With HSE, we obtain for WTe7O24 in R-3 (temperature: 300) a lattice thermal conductivity along c at 300 K by the Boltzmann equation in HSE06 of 49.82 W/(m K).

Calculations on the Mg-Co-Ga compound MgCoGa<sub>2</sub> in I4/mmm with r2SCAN+rVV10 yield a density of 6.68 g/cm³, an energy above competing phases of 171 meV/atom, a cohesive energy of 3.27 eV/atom and a states at Fermi level of 0.28 per eV per atom.

With r²SCAN, we obtain for the (001) surface of ε-Ag3Sn in Pmmn a work function of 4.35 eV.

With r2SCAN, from the elastic constants, we obtain for Sn<sub>3</sub>In<sub>14</sub>Mg<sub>3</sub>Y<sub>4</sub>N<sub>24</sub> in P3 a longitudinal sound speed of a polycrystal of 5.87 km/s, a shear sound speed of a polycrystal of 3.05 km/s and a Debye temperature from the elastic constants of 410 K.

Calculations on Mg<sub>7</sub>Si<sub>8</sub>O<sub>24</sub> in C2/m with HSE yield a calculated least direct gap of 5.68 eV.

Calculations on InZnNS in Pmn2<sub>1</sub> with HSE yield a calculated least direct gap of 1.39 eV.

With r2SCAN+rVV10, we obtain for Ru<sub>3</sub>Ti<sub>3</sub>AsP<sub>2</sub> in Pnma a shear modulus of 101 GPa and a Young's modulus of 263 GPa.

Calculations on a (201) slab of Ta<sub>2</sub>WB<sub>2</sub> (tantalum tungsten boride) in P4/mbm with r²SCAN yield a work function of 4.60 eV.

With r²SCAN, we obtain for Y<sub>4</sub>GaS<sub>3</sub> (yttrium gallium sulfide) in I4/mmm a density of 4.84 g/cm³, an energy above competing phases of -9 meV/atom and a states at Fermi level of 0.23 per eV per atom.

Calculations on PdCu5Zn6 in P-3m1 with r²SCAN yield a resistivity at 300 K of 6.0 μΩ cm.

With r²SCAN, we obtain for the (0001) surface of Zr4MoGe3 in P-31m a work function of 3.15 eV.

Calculations on Al<sub>2</sub>Hg<sub>9</sub>Ge<sub>4</sub>F<sub>24</sub> in P-1 (wavelength: 633, thickness: 10) with r2SCAN+D4 yield a contrast of the reflectance between polarisations at 633 nm of 26 points.